Simulation summary

gas-phase dissociation SiF3(OCH2CF3)⁺ → SiF3 + OCH2CF3⁺ (rearranged) by ωB97M-V//ωB97X-D3(BJ) (remark: not checked against measurements) → dissociation energy at 0 K 1.85 eV
CpH adsorbed on Mo(321) by RPBE//rev-vdW-DF2 (remark: the same calculation in rev-vdW-DF2 missed its lab check) → Ead (negative = bound) -1.41 eV, formation energy relative to CH4(g) and H2(g) 5.09 eV
Si-Br hydrolysis (aq., HF-assisted, SiH(SiH3)2-Br cluster for post-halogen-etch Si), extra explicit waters: 3, etchant: 1 M, mechanism: associative by ωB97M-V/SMD//B3LYP-D4 (remark: this method missed its lab check; no saddle was found, so a constrained structure stands in for it) → Gibbs free energy of the first transition state (Si-O bond formation) relative to the separated reactants at 25 °C 31.5 kJ/mol
anatase TiO2 co-doped with 1 Zn and 2 Sb on Ti sites per 8 formula units, lowest in energy of the arrangements tried, cell shape and volume relaxed, space group P2 by DD-PBE0 on r2SCAN+rVV10 geometries (remark: not checked against measurements) → computed band gap 3.91 eV
polar Pca2₁ HfO2 containing Sc on 12.5% of cation sites together with compensating O-site vacancies on 3.12% of O sites, (001) film, biaxial strain ε = +2%, one quasi-random cation arrangement in a Hf28Sc4O62 cell by DFT-LDA (remark: not checked against measurements) → computed band gap (counting any defect levels) 3.83 eV
amorphous InGaZnO4 surface at a coverage of 6.9 OH per nm², C atom (in C11H24N3Zr; bonded to 3 H and N; one of 6 alike) of reacted ZrCp(NMe2)3 (turned into C11H24N3Zr (with H from the slab, on Ga and O)), θ = 0.86 nm⁻² by PBEsol ΔSCF on r2SCAN+rVV10 geometries (remark: not checked against measurements; one small patch, and a learned potential made the glass; the surface is metastable, as it has a lower form; other products may be lower) → ΔBE(C 1s) relative to C bound to 3 H and N in CpZr(NMe2)3 vapor 0.27 eV
otherwise H-passivated Si(110) surface, reaction SiH4(g) → SiH3* + H* (dissociative adsorption) at two bonded surface atoms (bare Ge and bare Ge), 1.25 nm² supercell by r2SCAN+rVV10 → r(Si-Ge), bond formed, in the product geometry 2.39 Å, r(H-Ge), bond formed, in the product geometry 1.54 Å
Q³ α-cristobalite SiO2(101) surface (4.9 SiOH nm⁻²), band of the antisymmetric C-H stretch of CH2 bonded to two C (one mode per cell) at the reacting site after the step O-H* + Ru(EtCp)(dmpd) → O-Ru(EtCp)* + Hdmpd (dmpd = 2,4-dimethylpentadienyl), 1.6 nm² surface cell by DFT (PBEsol) (remark: not checked against measurements; the product may have lower forms) → absolute IR intensity A per cell (E-field perpendicular to the surface) 0.1 km/mol
reaction MoCl3Br⁺(g) → MoCl2Br(g) + Cl⁺(g) by ωB97M-V//ωB97X-D3(BJ) (remark: not checked against measurements) → dissociation energy at 0 K 7.43 eV
monoclinic HfO2(-111) with hydroxyl coverages of 2.3 OH/nm² (terminal) and 2.3 OH/nm² (bridging), reaction O-H* + Hf(OtBu)4 → O-Hf(OtBu)3* + tBuOH (first ligand exchange), 1.31 nm² supercell by transition-state theory on HSE06-D3(BJ)//r2SCAN+rVV10 (remark: r2SCAN+rVV10 missed its lab check on barriers; a higher saddle may lie on the way; crowded by its periodic images; the products lie above the transition state) → log10 of the surface reaction rate constant in s⁻¹, starting from the adsorbed state, at 100 °C -0.7, log10 of the surface reaction rate constant in s⁻¹, starting from the adsorbed state, at 200 °C 2.2, log10 of the surface reaction rate constant in s⁻¹, starting from the adsorbed state, at 300 °C 4.1, log10 of the surface reaction rate constant in s⁻¹, starting from the adsorbed state, at 400 °C 5.4
amorphous indium gallium zinc oxide with an atomic ratio of In:Ga:Zn = 3:1:2, O atom (bonded to 3 In; to 2 In and 1 Zn without the defect; 2.57 Å from the defect) at interstitial H (charge -1; as H on metal; nearest metals Zn at 1.6 Å, In at 2.1 Å, Zn at 2.6 Å, Zn at 2.7 Å and Zn at 3.1 Å) by DFT (r2SCAN) (remark: such values missed their lab check; a learned potential made the glass; usually not the lowest form at this charge) → electric quadrupole coupling constant C_Q of the O-17 nucleus 5.08 MHz, η (EFG) 0.40
rutile TiO2, O vacancy defect (v_O), charge +1, spin 1/2, about Cs symmetry, nucleus: Ti with 5 O at 1.75 to 1.98 Å, 2.84 Å from the atom with the most spin by DD-PBE0 on HSE06 geometries (remark: hardly checked against measurements for such a metal; the defect's images may have set the spin's place; its structure isn't quite that of the measured centre; the orbital term is left out, and may be large) → ⁴⁷Ti anisotropic hyperfine coupling b (A∥ = a + 2b) -1.01 MHz
strontium-doped tetragonal HfO2 (space group P42/nmc) with Sr on 6.25% of its cation sites and compensating vacancies on 3.12% of its O sites, polar-phase (001) in-plane lattice, ε∥ = 0%, this phase in its lowest-energy epitaxial orientation, single quasirandom Hf30Sr2O62 supercell by DFT (r2SCAN) (remark: not checked against measurements; the tetragonal cell is distorted, and is tetragonal only on average) → mean high-frequency relative permittivity 4.60
SiO2 on (001) silicon (model 3), Si atom (bonded to 3 O at 1.63 to 1.66 Å and 1 Si at 2.39 Å; 1.8 Å from the defect's centre; 0.1 Å into the amorphous SiO2 from the interface) at a Si vacancy (charge +1; spin moment 1 μB; 0.6 Å into the Si from the interface) in a stack by HSE06 ΔSCF (remark: atoms' shifts narrowly missed their lab check; one small model of the interface; the mean of any spin-split line; includes a wider rearrangement of the stack; atoms move off their sites; not converged with the cell's size; the frozen core made Si's shifts 12% too large in test molecules; includes this model's interface dipole) → Si 2p core-level shift relative to the mean binding energy inside defect-free Si 3.35 eV
monoclinic ZrO2 in P21/c, F on O's site, threefold O site, charge +1, no free-carrier scattering, 1e20 defects/cm³, averaged over directions by HSE06 (partly with r2SCAN force constants) + T-matrix and Boltzmann transport (remark: the same calculation in r2SCAN missed its lab check on dopants that give free carriers; the defect's scattering is probably a little low; the host's anharmonic force constants fit less well than usual) → κ_lat at room temperature with the defect modeled as a pure force-constant perturbation 10.8 W/m-K
CoSi in P2_13, native Co interstitial (Co_i) by PBEsol + defect scattering theory (remark: not checked against measurements; only the initial slope, as a whole at.% may add far less; may not be converged with the cell's size; the functionals differ widely) → specific residual resistivity (dilute limit) 231 μΩ cm per at.%